compound & space group & functional & computed band gap of the insulating spin channel [eV] \\
\hline
Ag5Mg3F12 & P-62m & r2SCAN & 2.48 \\
ZnIrCl6 & C2 & r2SCAN+rVV10 & 2.59 \\
orthorhombic Cu3GeF8 & C222, #21 & r2SCAN+U & 1.96 \\
monoclinic Np2PaRb3Te6 & C2/m, #12 & r2SCAN+rVV10 & 2.22 \\
monoclinic PuCu2K3Cl9 & C2/m, #12 & r2SCAN+U+rVV10 & 2.41 \\
orthorhombic AmCeSe3 & Cmcm, #63 & r2SCAN+rVV10 & 1.58 \\
monoclinic EuCuSe2O6 & C2/c, #15 & r2SCAN+U & 3.79 \\
trigonal Ru2CaKO8 & P-3m1, #164 & r2SCAN & 3.04 \\
cubic Zn4Ag3F12 & Im-3, #204 & r2SCAN & 2.88 \\
rhombohedral Co10Mn4VSi5 & R-3m, #166 & r2SCAN & 0.96 \\
rhombohedral Zn3LaRb2F12 & R-3m, #166 & r2SCAN & 5.95 \\
Rb2LaF6 & P-62m & r2SCAN & 7.81 \\
cubic FeMnCrSi & F-43m, #216 & r2SCAN & 0.70 \\
tetragonal LaBa2F8 & I4/mmm, #139 & r2SCAN & 6.87 \\
Cs2ScW3O12 & R-3m & r2SCAN & 3.06 \\
Li4MnAlO6 & C2 & r2SCAN+U & 3.80 \\
K3LiU2Se6 & C2/m & r2SCAN+rVV10 & 2.90 \\
cubic Cr2GeS4 & Fd-3m, #227 & r2SCAN & 0.89 \\
EuAmV2O8 & I-4m2 & r2SCAN & 3.57 \\
CeEuCr2O6 & Imm2 & r2SCAN+U & 2.47 \\
monoclinic IrAg2CaF8 & P2/m, #10 & r2SCAN & 2.73 \\
Rb5Np2F12 & C2/m & r2SCAN & 6.60 \\
Yb2SnNbO6 & C2/m & r2SCAN & 1.15 \\
rhombohedral Mn4BiSe8 & R-3m, #166 & r2SCAN+rVV10 & 1.34 \\
NaAgInCl6 & P312 & r2SCAN+rVV10 & 3.37 \\
monoclinic EuTeO4 & P2, #3 & r2SCAN & 2.41 \\
cubic Cu2TlKF6 & Fm-3m, #225 & r2SCAN & 5.20 \\
tetragonal SnRhCrO6 & P42nm, #102 & r2SCAN+U & 2.13 \\
monoclinic CrGa2NiO6 & C2/c, #15 & r2SCAN+U & 3.43 \\
monoclinic U2ScNa3S6 & C2/m, #12 & r2SCAN & 2.99 \\
tetragonal NbRuO4 & I41md, #109 & r2SCAN & 1.51 \\
triclinic CuEuP2O7 & P-1, #2 & r2SCAN & 4.38 \\